HSE06+D3 predicts that C5H5FIN in No. 11 (under 4.5 GPa) has a cell parameter a of 6.499 angstrom, a b-axis lattice constant of 5.602 angstrom, a unit-cell parameter c of 7.794 angstrom, a crystallographic density Dx of 2.681 g cm⁻³, a mean distance to the closest neighbouring atom of 1.204 angstrom and a distance from carbon to the closest atom in its first coordination shell of 1.075 angstrom.

DFT (PBEsol) gives Os2Fe4GaSn in No. 38 ((010)-plane biaxial strain: +2.4%) a cell parameter a of 4.379 angstrom, a b-axis lattice constant of 5.252 angstrom, a unit-cell parameter c of 9.556 angstrom, a crystallographic density Dx of 11.97 g cm⁻³, a mean distance to the closest neighbouring atom of 2.525 angstrom and a distance from osmium to the closest atom in its first coordination shell of 2.591 angstrom.

DFT (PBEsol) predicts that Fe3CoAl4 in No. 123 (under 4 GPa) has a cell parameter a of 2.819 angstrom, a unit-cell parameter c of 11.29 angstrom, a crystallographic density Dx of 6.187 g cm⁻³, a mean distance to the closest neighbouring atom of 2.442 angstrom, a distance from cobalt to the closest atom in its first coordination shell of 2.443 angstrom and a first-shell Co bond distance (max.) of 2.443 angstrom.

DFT (r2SCAN) gives La4NiO8 in No. 65 (+1% strain applied along the [001] axis) a cell parameter a of 5.288 angstrom, a b-axis lattice constant of 12.66 angstrom, a unit-cell parameter c of 5.360 angstrom, a crystallographic density Dx of 6.868 g cm⁻³, a mean distance to the closest neighbouring atom of 2.091 angstrom and a distance from nickel to the closest atom in its first coordination shell of 1.829 angstrom.

hybrid DFT (HSE06) gives KMgBiCl6 in No. 149 (under 3 GPa) a cell parameter a of 6.716 angstrom, a unit-cell parameter c of 6.170 angstrom, a crystallographic density Dx of 3.342 g cm⁻³, a mean distance to the closest neighbouring atom of 2.553 angstrom and an average K-site bond length (6 nearest neighbors) of 2.979 angstrom.

DFT (PBEsol) gives Y2ScNi9 in No. 166 a cell parameter a of 4.827 angstrom, a unit-cell parameter c of 24.03 angstrom, a crystallographic density Dx of 7.713 g cm⁻³, a mean distance to the closest neighbouring atom of 2.494 angstrom, a distance from nickel to the closest atom in its first coordination shell of 2.389 angstrom and a first-shell Ni bond distance (max.) of 3.101 angstrom.

r2SCAN+rVV10 gives C12H14MnN4O14 in No. 2 (under 1.5 GPa) a cell parameter a of 7.019 angstrom, a b-axis lattice constant of 7.639 angstrom, a unit-cell parameter c of 8.177 angstrom, a crystallographic density Dx of 2.106 g cm⁻³, a mean distance to the closest neighbouring atom of 1.163 angstrom and a distance from manganese to the closest atom in its first coordination shell of 2.007 angstrom.

DFT (r2SCAN) predicts that AgInTeS in I212121 (+1% uniaxial strain along [100]) has a cell parameter a of 6.143 angstrom, a b-axis lattice constant of 6.298 angstrom, a unit-cell parameter c of 11.99 angstrom, a crystallographic density Dx of 5.476 g cm⁻³, a mean distance to the closest neighbouring atom of 2.602 angstrom and a distance from tellurium to the closest atom in its first coordination shell of 2.777 angstrom.